DFT results

rhombohedral CrFeF6 (R-3, no. 148) by r2SCAN+SOC (remark: not the ground state; doubtful: it includes the strain energy of another functional's geometry) → mixing energy relative to CrF3 and FeF3 in the R-3c structure -8.602 meV per atom